Simulation summary

Task: estimate the r2SCAN+rVV10 result for CaY3Pt2 (Pmc21, orthorhombic).
Answer: E_form -0.91 eV atom⁻¹

Task: estimate the DFT (r2SCAN) result for Hf3SnC (Cmcm, orthorhombic).
Answer: 1/α at 30.4 nm (TDDFT) 7.0 nm, 1/α at 58.4 nm (TDDFT) 25.0 nm, TD-DFT reflectivity R at λ = 30.4 nm 2.95 % and TD-DFT reflectivity R at λ = 58.4 nm 4.4 %